Simulation summary

Q: What does DFT-LDA give for monoclinic Pd2ScZn2 in C2/m, no. 12?
A: The ΔE_f is -0.67 eV atom⁻¹.

Task: estimate the DFT-LDA result for orthorhombic Al3In2As2Sb3 in Imm2, no. 44 (remark: doubtful: it includes the strain energy of another functional's geometry).
Answer: ΔE_f -0.18 eV atom⁻¹

Q: What does r2SCAN meta-GGA give for tetragonal Mg5OTe4 in I-4m2, no. 119?
A: The ΔE_f is -1.26 eV atom⁻¹.

Task: estimate the DFT-LDA result for monoclinic SnCdO3 in P21/m, no. 11 (remark: doubtful: it includes the strain energy of another functional's geometry).
Answer: ΔE_f -1.69 eV atom⁻¹

Task: estimate the DFT-LDA result for tetragonal Sn2Pb2In4Rb3K in I4mm, no. 107 (remark: doubtful: it includes the strain energy of another functional's geometry).
Answer: ΔE_f -0.24 eV atom⁻¹

Task: estimate the rSCAN result for tetragonal MnRb2Cl4Br2 in I4/mmm, no. 139 (remark: doubtful: it includes the strain energy of another functional's geometry).
Answer: ΔE_f -1.63 eV atom⁻¹

Task: estimate the PET-OMAD-S (machine-learned potential) result for In5Ga3P8 in R3m.
Answer: ΔE_f -0.25 eV atom⁻¹

Task: estimate the AM05 result for tetragonal Li2Au4YLa5 in I4mm, no. 107 (remark: doubtful: it includes the strain energy of another functional's geometry).
Answer: ΔE_f -0.42 eV atom⁻¹